[ωB97X-D3(BJ)] gaseous tBuI⁻, doublet, in loosely held pieces, anion of: tert-butyl iodide: vibrational zero-point energy = 3.193 eV
[ωB97X-D3(BJ)] gaseous GeH(CF3), name: hydrido(trifluoromethyl)germanium: vibrational zero-point energy = 0.537 eV, lowest harmonic vibrational wavenumber = 48 cm^-1, highest harmonic vibrational frequency = 2005 cm^-1
[ωB97X-D3(BJ)] gaseous Mo(C4H6)(CO)3⁻, doublet, anion of: (butadiene)tricarbonylmolybdenum: vibrational zero-point energy = 3.034 eV
[ωB97X-D3(BJ)] gaseous 4-MeOC6H4NH2⁻, doublet, in loosely held pieces, anion of: 4-methoxyaniline (remark: the ion is at best metastable): vibrational zero-point energy = 3.794 eV